Sr2Mn2OSe2F2 (I4/mmm), spins alternating (101) planes by DFT (PBEsol) -> density 5.320 g/cm³, mean distance to the nearest neighbour 2.386 Å
Zn2In2N2SO (Pm, monoclinic) by DFT (PBEsol) -> density 5.819 g/cm³, mean distance to the nearest neighbour 2.071 Å, lattice constant a 5.706 Å, lattice constant b 3.558 Å, lattice constant c 6.135 Å, β of the conventional cell 90.50 °
As3N5 (C2/c), at 20 GPa by r2SCAN meta-GGA -> density 5.406 g/cm³, mean distance to the nearest neighbour 1.732 Å, shortest distance from As to its first shell of neighbours 1.641 Å, longest distance from As to its first shell of neighbours 1.900 Å, change in volume -25.85 %
Zr2WTi2C5 (R-3m, rhombohedral), ordered, space group R-3m, 25% unlike pairs by r2SCAN meta-GGA -> density 7.678 g/cm³, mean distance to the nearest neighbour 2.219 Å, lattice constant a 3.172 Å, lattice constant c 77.75 Å